Calculated properties

Within PBEsol+SOC, rhombohedral CaCoF6 (R-3m) is found to have a total magnetic moment per atom of 0.12 μ_B/atom.
Within N12, Mn2Cu9Sb (P4/mmm) is found to have a total magnetic moment per atom of 0.64 μ_B/atom.